Q: What does r2SCAN meta-GGA give for Hf2ZrTi3N6 in C2/m?
A: The density of electronic states g(E) within roughly 0.4 eV on either side of the Fermi level is 0.386 states/eV per atom, the Γ-point frequency of the computational cell's topmost phonon branch is 551.2 cm-1 and the mixing energy relative to HfTiN2 and ZrTiN2 in the R-3m structure is -0.220 meV/atom.

Q: What does PET-OMat-S (machine-learned potential) give for SrHfAs2O8 in P-3m1?
A: The elastic stiffness coefficient c44 is 35.96 GPa, the VRH Poisson's ratio is 0.279, the longitudinal acoustic velocity (polycrystalline average) is 4.788 km s⁻¹, the polycrystalline transverse sound velocity is 2.652 km s⁻¹ and the θ_D^el is 351.0 K.

Q: What does GGA-PBEsol give for CdAl4P4Se in R3m?
A: The elastic stiffness coefficient c13 is 45.96 GPa, the elastic stiffness coefficient c33 is 154.3 GPa, the elastic stiffness coefficient c44 is 31.08 GPa, the VRH Poisson's ratio is 0.296, the longitudinal acoustic velocity (polycrystalline average) is 6.300 km s⁻¹ and the polycrystalline transverse sound velocity is 3.389 km s⁻¹.

Q: What does r2SCAN meta-GGA give for Cd3InGa2Sb3S3 in Cm?
A: The ΔH_f is -0.50 eV/atom.

Q: What does HSE06 hybrid DFT give for Sn4PbGeSi2 in Cm?
A: The density of electronic states g(E) within roughly 0.4 eV on either side of the Fermi level is 0.075 states/eV per atom and the mixing energy relative to Sn2GeSi and Sn2PbSi in the C2/m structure is 7.164 meV/atom.

Q: What does HISS give for Hf2LiIn in P4/mmm?
A: The elastic stiffness coefficient c13 is 81.12 GPa, the elastic stiffness coefficient c33 is 124.2 GPa, the elastic stiffness coefficient c44 is 73.53 GPa, the VRH Poisson's ratio is 0.288, the longitudinal acoustic velocity (polycrystalline average) is 3.897 km s⁻¹ and the polycrystalline transverse sound velocity is 2.128 km s⁻¹.

Task: estimate the MACE-MPA-0 (machine-learned potential) result for CsPdH3 in P63/mmc.
Answer: mean atomic volume 17.3 A^3/atom

Experiment gives BaSiO3 (P212121) a refractive index of 1.67.
Q: What does r2SCAN meta-GGA give for high-temperature barium metasilicate?
A: The lowest zone-center optical phonon frequency (negative if imaginary) is 40.68 cm-1, the relative permittivity ε_r (electronic contribution, averaged over directions) is 2.842 and the orientationally averaged refractive index in the long-wavelength limit is 1.686.

Task: estimate the SevenNet-l3i5 (machine-learned potential) result for Hf2ZrMoN4 in Pmmm.
Answer: K_0 257 GPa

Experiment gives unstrained Fe3Al (Fm-3m) a saturation moment per atom of 1.3 μB.
Task: estimate the r2SCAN meta-GGA result for D03 triiron aluminide (under biaxial strain of -1% in the (001) plane).
Answer: total magnetic moment per atom 1.88 μB/atom

Task: estimate the PET-OMAD-S (machine-learned potential) result for gamma-TiCu (strained +4.5% in shear between [100] and [001]) (remark: without LO-TO splitting).
Answer: highest-frequency Γ mode without LO–TO splitting 308 cm-1

Q: What does GLLB-SC give for Hf4TiS6Se4 in P3m1 (uniaxially strained by +1% along [1-100])?
A: The calculated band gap is 0.81 eV.